intermetallic AuIn3 in Pmmn by r²SCAN+D3(BJ)-ATM+SOC (remark: doubtful: it includes the strain energy of another functional's geometry) → enthalpy of formation -0.15 eV atom⁻¹
MnGeS4 in C2/m by PET-OMat-S (machine-learned potential) (remark: doubtful: it includes the strain energy of another functional's geometry) → enthalpy of formation -0.40 eV atom⁻¹
zinc tin lead telluride (Zn4SnPbTe8) in Amm2 by PET-OMAD-S (machine-learned potential) → enthalpy of formation -0.23 eV atom⁻¹
intermetallic Rh8Cu in I4/mmm by r2SCAN → enthalpy of formation 0.06 eV atom⁻¹
hafnium zirconium tantalum selenide (Hf2ZrTaSe8) in Pm by vdW-DF2 (remark: doubtful: it includes the strain energy of another functional's geometry) → enthalpy of formation -1.12 eV atom⁻¹
intermetallic Ta3Pd2 in I4/mmm by HSE06 → enthalpy of formation -0.40 eV atom⁻¹
Co2CuSn4 in R-3m by HSE06 (remark: doubtful: it includes the strain energy of another functional's geometry) → enthalpy of formation 0.14 eV atom⁻¹
SiGe2 in C2221 by LDA (remark: doubtful: it includes the strain energy of another functional's geometry) → enthalpy of formation 0.14 eV atom⁻¹
RhNbO4 in P2/c by r2SCAN → enthalpy of formation -2.05 eV atom⁻¹
Pd2Au5Zn in Pbam by LDA (remark: doubtful: it includes the strain energy of another functional's geometry) → enthalpy of formation -0.17 eV atom⁻¹
BaCa2MgSi2O8 in P-3 by r2SCAN → enthalpy of formation -3.31 eV atom⁻¹
intermetallic V5Al4 in I4/mmm by r2SCAN → enthalpy of formation -0.21 eV atom⁻¹
intermetallic Mg2RhIn in Cmcm by AM05 → enthalpy of formation -0.31 eV atom⁻¹
palladium tin antimonide (Pd8SnSb2) in C2/m by PET-MAD-S 1.6 (machine-learned potential) → enthalpy of formation -0.45 eV atom⁻¹
ordered RhAsTe0.75Se0.25 in R3 by PBEsol → enthalpy of formation -0.54 eV atom⁻¹
scandium rhodium cobalt silicide (ScRhCoSi2) in I-4m2 by r2SCAN → enthalpy of formation -0.90 eV atom⁻¹
intermetallic Sc3Ir2Zn in P4/mmm by r²SCAN+SOC (remark: doubtful: it includes the strain energy of another functional's geometry) → enthalpy of formation -0.91 eV atom⁻¹
intermetallic LaScNi4 in P6/mmm by vdW-DF-cx (remark: doubtful: it includes the strain energy of another functional's geometry) → enthalpy of formation -0.28 eV atom⁻¹
intermetallic La8Zn in I4/mmm by r2SCAN → enthalpy of formation 0.00 eV atom⁻¹
intermetallic Yb2Pd5Pt in I4/mmm by r2SCAN → enthalpy of formation -0.73 eV atom⁻¹
intermetallic Ru2IrCo in P-6m2 by PBEsol → enthalpy of formation 0.07 eV atom⁻¹
NpOS in P4/nmm by TM (remark: doubtful: it includes the strain energy of another functional's geometry) → enthalpy of formation -2.40 eV atom⁻¹
MgSn3PbSe5 in Cm by optB88-vdW (remark: doubtful: it includes the strain energy of another functional's geometry) → enthalpy of formation -0.72 eV atom⁻¹
intermetallic TiNiZnIn in F-43m by OFR2 (remark: doubtful: it includes the strain energy of another functional's geometry) → enthalpy of formation -0.22 eV atom⁻¹
Pd2CoNiSn8 in I4/mmm by PBEsol → enthalpy of formation -0.30 eV atom⁻¹
intermetallic La3NiAl5 in P-62m by r2SCAN → enthalpy of formation -0.46 eV atom⁻¹
intermetallic Y3Pd2 in P4/mbm by SevenNet-l3i5 (machine-learned potential) → enthalpy of formation -0.73 eV atom⁻¹
Cd6SSe4Te in C2 by HSE06 → enthalpy of formation -0.73 eV atom⁻¹
potassium palladium sulfide (K2PdS2) in Cmc21 by LDA (remark: doubtful: it includes the strain energy of another functional's geometry) → enthalpy of formation -1.01 eV atom⁻¹
intermetallic CaLaNiCu in Amm2 by rev-vdW-DF2 (remark: doubtful: it includes the strain energy of another functional's geometry) → enthalpy of formation -0.23 eV atom⁻¹
Sr4YPt4 in C2/m by r2SCAN → enthalpy of formation -0.88 eV atom⁻¹
intermetallic NbV4W5 in P4/mmm by SevenNet-0 (machine-learned potential) → enthalpy of formation -0.20 eV atom⁻¹